Simulation summary

compound  space group  case  functional  DOS within ~0.4 eV of E_F [states/eV per atom]
tetragonal AuPdCa₂  P4/mmm  -  GGA-PBEsol  0.455
trigonal WTiN₂  P3m1  neutral titanium vacancy defect (Vac(Ti)) (site 2 of 2), 32-atom supercell  r2SCAN meta-GGA  0.469